Simulation summary

Q: What does r2SCAN give for interstitial F at the Σ11 (113)[1-10] symmetric tilt grain boundary in L12 Al3Sc (solute coverage of one atom per 1.11 nm²) (remark: not checked against measurements)?
A: The Rice-Wang change in the work of separation per solute atom (negative if embrittling) (solute at its most stable site on either fracture surface) is -1.58 eV, the change in the work of separation per area (solute at its most stable site on either fracture surface) is -0.23 J/m² and the free-surface segregation energy from an interstitial site in bulk Al3Sc (negative if bound) (solute at its most stable site on either fracture surface) is -2.92 eV.

Q: What does PBEsol give for Mg-doped Σ3 (111)[1-10] symmetric tilt grain boundary in bcc Mo (solute coverage of one atom per 0.69 nm²) (remark: only its sign in r2SCAN was checked against measurements)?
A: The Rice-Wang change in the work of separation per solute atom (negative if embrittling) (solute at its most stable site on either fracture surface) is -1.34 eV.